Formula & Space group & Functional & Result \\
\hline
hexagonal Zr3Pt2AuAl3 & No. 189 & r2SCAN meta-GGA & main component Vzz of the EFG tensor at Zr 9.18 ×10²¹ V/m²; asymmetry parameter of the electric field gradient at Zr 0.75; abs(CQ) for Zr 39.1 MHz; highest Zr NQR frequency 10.8 MHz; main component Vzz of the EFG tensor at Al -1.08 ×10²¹ V/m²; asymmetry parameter of the electric field gradient at Al 0.31 \\
monoclinic FePS & No. 10 & r2SCAN meta-GGA & absorption cross section per unit volume of a small sphere in water from 400 to 700 nm 6.3 μm²/μm³; absorption cross section per unit volume of a small sphere in water from 700 to 1350 nm 2.0 μm²/μm³ \\
orthorhombic NbNi2TeSe & No. 62 & r2SCAN+rVV10 & reflection dip wavelength λ_dip 520 nm; reflectance at the dip 43 % \\
B2 RhAl & Pm-3m & r2SCAN meta-GGA & dNN(Rh–Al) 2.58 angstrom \\
orthorhombic ordered Ta0.5Nb0.5WS4 & No. 25 & r2SCAN+rVV10 & mean atoms-in-molecules (AIM) charge on Ta 1.87 e; mean atoms-in-molecules (AIM) charge on Nb 1.72 e; mean atoms-in-molecules (AIM) charge on W 1.46 e; mean atoms-in-molecules (AIM) charge on S -0.81 e \\
orthorhombic C3H3F3NNaO3S & No. 62 & r2SCAN+rVV10 & mean Bader atomic volume of fluorine 15.7 Å^3 \\
lammerite-beta (Cu3(AsO4)2) & P21/c & r2SCAN+U & dNN(As–O) 1.67 angstrom; dNN(Cu–O) 1.91 angstrom \\
tetragonal La2Pd3AuP4 & No. 115 & r2SCAN meta-GGA & colour parameter L* 73; CIELAB a* -2; colour coordinate b* -1; CIE 1976 a,b chroma 2 \\
hexagonal CsV3O6(SeO3)2 & No. 173 & r2SCAN meta-GGA & dNN(V–O) 1.65 angstrom; dNN(Se–O) 1.71 angstrom; dNN(Cs–O) 3.12 angstrom \\
tetragonal BaPtCl4 & No. 119 & r2SCAN+rVV10 shifted to the HSE06 gap & direct absorption edge (α = 1 μm⁻¹) 4.05 eV; calculated absorption onset energy minus bandgap 0.59 eV; direct absorption edge (α = 10 μm⁻¹) 5.70 eV; direct contribution to the absorption coefficient at 589 nm 0.00 per μm; η_max of an ideal 0.5 μm thick solar cell (direct transitions only) 0.3 % \\
tetragonal K2NaMoO4 & No. 82 & HSE06 hybrid DFT & calculated minimum direct energy gap 2.27 eV \\
Sc3TiAl8 & R3m & r2SCAN meta-GGA & magnetic moment 0.02 μ_B/atom \\
monoclinic BaCuAs2O7 & No. 14 & r2SCAN meta-GGA & K/G 1.91; P-wave velocity VP 4.44 km s⁻¹; transverse acoustic velocity 2.47 km s⁻¹; Debye-averaged speed of sound 2.75 km s⁻¹; Debye characteristic temperature 335 K; κ_min 0.87 W m⁻¹ K⁻¹ \\
Cu3Au-type HfIr3 & - & r2SCAN meta-GGA & Fermi-level DOS projected onto Hf 5d orbitals (per eV per Hf atom) 0.27; Fermi-level DOS projected onto Ir 5d orbitals (per eV per Ir atom) 0.66 \\
trigonal BiGaWO6 & No. 163 & r2SCAN meta-GGA & valence-band hole effective mass within the ab plane 0.64 m0; hole effective mass along c 0.51 m0 \\
triclinic LiPuO2(PO4) & No. 2 & r2SCAN+U & calculated band gap 1.91 eV \\